## (001) monoclinic V2Mo5 surface in C2/m, No. 12, 20.4 Å film
DFT-PBEsol results
electron work function: 3.84 eV

## (10-10) hexagonal La2Cu3Ga6 surface in P-62m, No. 189, 13.1 Å film
DFT-PBEsol results
remark: doubtful: the cells may differ in a second way, such as a distortion that only some of them made, so their differences needn't come from the stated change
electron work function: 3.57 eV

## (001) monoclinic Lu5Ir2 surface in C2/c, No. 15, 10.4 Å film
r2SCAN+SOC results
electron work function: 3.35 eV

## (010) orthorhombic Au2GaSn2 surface in Cmc2_1, No. 36, 13.0 Å film
DFT-PBEsol results
electron work function: 4.19 eV

## (100) tetragonal Y4Ru3Ni surface in I4/mmm, No. 139, 9.5 Å film
DFT-r2SCAN results
electron work function: 3.55 eV

## (100) tetragonal Sr6MgAg surface in I4/mmm, No. 139, 8.6 Å film
DFT-PBEsol results
electron work function: 2.69 eV

## (110) cubic HfAu2Zn surface in Fm-3m, No. 225, 9.2 Å film
DFT-r2SCAN results
electron work function: 4.57 eV

## (10-10) trigonal Mg6Pt2Ag surface in P-3m1, No. 164, 4.0 Å film
DFT-r2SCAN results
electron work function: 3.15 eV